gaseous Mn(CO)2(CNMe), name: dicarbonyl(methyl isocyanide)manganese
functional: ωB97M-V//ωB97X-D3(BJ)
remark: not checked against measurements; spin-contaminated
EA_ad: 1.00 eV

Pd2Al3 (space group P-3m1, #164), free-standing 1.03 nm thick (0001) film, 10 atomic planes, both surfaces ending in Al 1.02 Å above the adjacent Pd plane as cut
functional: RPBE on rescaled r2SCAN geometries
remark: not checked against measurements
formation energy per atom relative to the parent bulk crystal at 0 K: 0.258 eV per atom
(E − E_bulk)/A at 0 K (A the nominal surface area): 1.31 J/m^2

bare hexagonal La2O3(0001), ordered monolayer of the sulfonic acid C12H26O3S (R-SO3H → RSO3* + H*, R = dodecyl, H* on a surface anion), 2.99 molecules per nm², 2 per cell
functional: r2SCAN+rVV10 on rev-vdW-DF2 geometries
remark: this kind of calculation missed its lab check; such changes were mostly too negative; includes a rearrangement of the surface
work function change upon coating (vacuum level shift, no band bending): -0.62 eV

MoSi2 (space group I4/mmm, #139), H interstitial (H_i), lowest-energy site, H coordinated by 2 Si and 2 Mo
functional: r2SCAN meta-GGA
remark: rough, from a coarse k-mesh
relaxation volume: 2.8 Å³